Simulation summary

* VFe₆Ge(112) surface [P4/mmm], slab: large: r2SCAN meta-GGA adsorption energy of COOH by r2SCAN -2.10 eV, adsorption energy of HCOO by r2SCAN -2.44 eV, adsorption energy of COOH less that of HCOO by r2SCAN 0.342 eV
* Cr₂TiSe₄(201̄) surface [C2/m]: r2SCAN meta-GGA adsorption energy of COOH by r2SCAN -0.31 eV, adsorption energy of HCOO by r2SCAN -1.94 eV, adsorption energy of COOH less that of HCOO by r2SCAN 1.634 eV
* Ni8GeSi7 [P-1]: r2SCAN meta-GGA adsorption energy of COOH by r2SCAN -1.32 eV, adsorption energy of HCOO by r2SCAN -2.57 eV
* SrAu11Ga [C2/m], (110) surface: r2SCAN meta-GGA adsorption energy of COOH by r2SCAN -1.45 eV, adsorption energy of HCOO by r2SCAN -1.81 eV, adsorption energy of COOH less that of HCOO by r2SCAN 0.363 eV
* Fe₆CoGe(112) surface [P4/mmm], slab: large: r2SCAN meta-GGA adsorption energy of COOH by r2SCAN -1.88 eV, adsorption energy of HCOO by r2SCAN -2.24 eV, adsorption energy of COOH less that of HCOO by r2SCAN 0.361 eV
* CuGeAsTe(0001) surface [R3m], slab: large: r2SCAN meta-GGA adsorption energy of COOH by r2SCAN -0.54 eV, adsorption energy of HCOO by r2SCAN -1.52 eV, adsorption energy of COOH less that of HCOO by r2SCAN 0.98 eV
* Fe₃Al₂Si(101̄2) surface [P3̄m1]: r2SCAN meta-GGA adsorption energy of COOH by r2SCAN -1.67 eV, adsorption energy of HCOO by r2SCAN -2.30 eV, adsorption energy of COOH less that of HCOO by r2SCAN 0.63 eV
* CaMgAu₅(110) surface [I4̄m2]: r2SCAN meta-GGA adsorption energy of COOH by r2SCAN -1.20 eV, adsorption energy of HCOO by r2SCAN -2.46 eV, adsorption energy of COOH less that of HCOO by r2SCAN 1.257 eV
* FeCo10B3 [Fm-3m], (111) surface: r2SCAN meta-GGA adsorption energy of COOH by r2SCAN -1.56 eV, adsorption energy of HCOO by r2SCAN -2.47 eV, adsorption energy of COOH less that of HCOO by r2SCAN 0.91 eV
* Ni₅Cu₄(301) surface [I4/mmm], slab: large: r2SCAN meta-GGA adsorption energy of COOH by r2SCAN -1.44 eV, adsorption energy of HCOO by r2SCAN -1.85 eV, adsorption energy of COOH less that of HCOO by r2SCAN 0.41 eV
* nickel antimony sulfide(100) surface [P2₁3]: r2SCAN meta-GGA adsorption energy of COOH by r2SCAN -0.44 eV, adsorption energy of HCOO by r2SCAN -0.92 eV, adsorption energy of COOH less that of HCOO by r2SCAN 0.487 eV
* BaSr₂Au₈Sn₃ [Pnnm], slab: large: r2SCAN meta-GGA adsorption energy of COOH by r2SCAN -1.43 eV
* Cu₃Au₄Ga [Pmma]: r2SCAN meta-GGA adsorption energy of COOH by r2SCAN -0.60 eV, adsorption energy of HCOO by r2SCAN -1.45 eV, adsorption energy of COOH less that of HCOO by r2SCAN 0.85 eV
* SrAu₁₁In(110) surface [C2/m], slab: large: r2SCAN meta-GGA adsorption energy of COOH by r2SCAN -1.55 eV, adsorption energy of HCOO by r2SCAN -1.93 eV, adsorption energy of COOH less that of HCOO by r2SCAN 0.378 eV
* Au₈Ga(301) surface [I4/mmm], slab: large: r2SCAN meta-GGA adsorption energy of COOH by r2SCAN -0.54 eV, adsorption energy of HCOO by r2SCAN -1.08 eV, adsorption energy of COOH less that of HCOO by r2SCAN 0.533 eV
* ErFe₄Ge₂(001) surface [Pnnm], slab: large: r2SCAN meta-GGA adsorption energy of COOH by r2SCAN -2.28 eV, adsorption energy of HCOO by r2SCAN -3.05 eV, adsorption energy of COOH less that of HCOO by r2SCAN 0.767 eV